Computed values

Ti₄Pt₂Si₃Ge (Amm2, No. 38) by rev-vdW-DF2 (remark: doubtful: it includes the strain energy of another functional's geometry) => formation energy referenced to the P4/mbm phases of Ti₂PtSi₂ and Ti₂PtGe₂ 2.664 meV/atom